Computed values

Formula	Space group	Theory	ΔHf [eV atom⁻¹]
Cs2CeYSe4	P-3m1, trigonal	r2SCAN+rVV10	-2.0
Na2Pd3Si	R-3m	DFT (r2SCAN)	-0.4
C30H44P2PtS2	P-1, triclinic	r2SCAN+rVV10	-0.1
SnGeSe2	Pmc21	r2SCAN+rVV10	-0.3
BiOAt	P4/nmm	r2SCAN+rVV10	-1.0
Sr4NiAu	C2/c, monoclinic	DFT (r2SCAN)	-0.2
K6AuCl5	C2/m, monoclinic	r2SCAN+rVV10	-1.9
Ca2LaNi6Zn9	P6/mmm, hexagonal	DFT (r2SCAN)	-0.3